An O atom (neighbours Ga at 1.89 Å (which has 5 O), In at 2.16 Å (5 O), In at 2.22 Å (6 O), In at 2.25 Å (5 O); 3.89 Å from the defect) at an O vacancy (charge +2; the missing O was bonded to 1 In and 2 Ga; nearest metals Ga at 2.1 Å, In at 2.3 Å, Ga at 2.8 Å, In at 3.4 Å and Ga at 3.4 Å) in amorphous In-Ga mixed oxide with a molar In-to-Ga ratio of 3:1 was studied in LAK ΔSCF on r2SCAN geometries (remark: not checked against measurements; a learned potential made the glass; includes a lasting rearrangement of the glass; without the cell's charged background, about 0.2 eV higher per unit of positive charge), where its core-level O 1s binding-energy shift (relative to its element's mean in the defect-free film) equals 0.21 eV.
Within transition-state theory on rev-vdW-DF2//r2SCAN+rVV10 (no better than guessing on published processes), the initial uptake of tetrakis(tert-butoxo)hafnium after the inhibitor trimethoxy(propyl)silane (100 Pa; a full layer wherever it stays) on bare W(110) versus amorphous Si3N4 with 4.3 NH2 and 4.3 NH per nm² (precursor at 10 Pa) (remark: this method missed its lab check on sticking probabilities; first steps on ideal surfaces, not a film's selectivity; one patch of a glass that a learned potential made; the slab has a lower form; this approach missed its lab check on selectivity) is found to have a log10 of the uptake rate on W(110) over that on Si3N4 (150 °C) of -20.3.